Calculated properties

crystal, symmetry, system, method, remark, result
trigonal O6SnTi2, P-31m, -, WC, -, calculated band gap 1.93 eV
monoclinic Ac4Cl5Co, C2/m, "neutral Cl monovacancy (V_Cl) (6-fold site), 30-atom cell, from the pure elements", DFT-PBEsol, -, defect formation energy 3.97 eV
rhombohedral N2TaY, R-3m, -, PET-OMat-S (machine-learned potential), -, shear modulus (Hill average) 137.8 GPa; Young's modulus (Hill average) 344.1 GPa; elastic constant C11 394.8 GPa; elastic constant C12 132.1 GPa; elastic constant C13 152.7 GPa; elastic constant C33 390.0 GPa
trigonal AsGa6P5, P31m, "(10-10) slab, 17.4 Å film", hybrid DFT (HSE06), -, ionization potential 5.62 eV
molybdenite (molybdenum disulphide), P6_3/mmc, "substitutional Li impurity at the Mo site (Li_Mo), 1 in 8", PBEsol+SOC, doubtful, "net spin moment of the cell 0.313 μB; largest spin moment on one atom 0.072 μB; largest orbital moment on one atom, in size 0.017 μB"
tetragonal InPd12Y3, P4/mmm, "substitutional Sc impurity at the Y site (Sc_Y) (site 2 of 2), 1 in 6", DFT-PBEsol, -, substitution energy 0.04 eV
orthorhombic Ba5P4, Cmce, "(001) slab, 16.7 Å film", DFT (LDA), -, calculated band gap 0.74 eV
cubic strontium hexafluorogermanate, Fm-3m, "(110) slab, 8.9 Å film", HISS, doubtful: it includes the strain energy of another functional's geometry, surface energy 0.59 J/m²
trigonal ordered Hf0.75Zr0.25S1.75Se0.25, P3m1, "substitutional I impurity at the S site (I_S) (site 1 of 7), 1 in 28", vdW-DF, doubtful, net spin moment of the cell 0.014 μB; largest spin moment on one atom 0.003 μB
Co5GaC2, Immm, -, MACE-MPA-0 (machine-learned potential), not the ground state, bulk modulus 201 GPa
trigonal AlGeTe3, P-31m, "ultrathin sheet, 2 layers", PBEsol+D3(BJ), doubtful, mean electron mass 0.09 electron masses
monoclinic potassium tetrachloroaurate(III), P2_1/c, "substitutional Mg impurity at the Au site (Mg_Au) (site 1 of 2), 1 in 4", DFT (r2SCAN), -, net spin moment of the cell 1 μB; largest spin moment on one atom 0.429 μB